Within RPBE//rev-vdW-DF2, the cleavage of CH$_{3}$CH(CH$_{3}$)OH* into CH$_{3}$CH(CH$_{2}$)OH* and H* on the (111) face of iridium predosed with 2.5 Me-amd per square nanometre (1.61 nm² cell, Me-amd: N,N'-dimethylacetamidinate) (remark: the reactant is unbound in this method, so this means little) is found to have an activation barrier from the adsorbed reactant of 1.33 eV.